potassium hexafluoroplatinate(V) [No. 148]
functional: r²SCAN
remark: the magnetic order is undecided
magnetic moment: 0.12 μ_B/atom

Eu2MgSi2 [P4/mbm]
functional: r²SCAN
average volume per atom: 24.4 Å3/atom

LiBaSF [No. 129]
functional: the Bethe-Salpeter equation (on r2SCAN's bands)
Eb^BSE (lowest singlet exciton): 0.628 eV
energy offset ΔE of the lowest optically bright exciton from the lowest singlet state: 212 meV
total oscillator strength density of the lowest-lying bright exciton: 1.03 per nm³
f_osc (first bright exciton, optimal polarization): 1.5 per nm³
energy of the lowest singlet exciton relative to the lowest triplet: 76.0 meV

CaBiO2Br [No. 107]
functional: r2SCAN+rVV10
effective electron mass mn* in the direction of lowest mass: 0.29 mₑ
electron effective mass in the heaviest direction: 1.51 mₑ
electron effective mass for density of states calculations: 0.50 mₑ
energy separation to the next conduction band at the CBM: 3.42 eV
smallest splitting between the lowest and next conduction bands near the conduction band minimum: 3.30 eV
mh* along the lightest direction: 1.97 mₑ